First-principles data

We ran GGA-PBE on MnAu4 (I4/m) and found that its modulus of rigidity is 30.5 GPa and its elastic modulus is 85 GPa.